r2SCAN+rVV10 run on Sn2NbSiS6 (P-1) finished: theoretical Eg^dir = 0.28 eV